Simulation summary

We ran LAK on r2SCAN geometries on an In atom (bonded to 6 O; 3.96 Å from the defect) at interstitial H (charge +1; as a hydroxyl; nearest metals In at 2.6 Å, Zn at 2.6 Å, In at 2.7 Å, In at 3.1 Å and In at 3.2 Å) in non-crystalline In-Zn oxide of metal composition In:Zn = 2:1 (remark: such values missed their lab check, which had only other elements; a learned potential made the glass; includes a lasting rearrangement of the glass) and found that its ¹¹⁵In quadrupolar coupling constant C_Q is -239 MHz.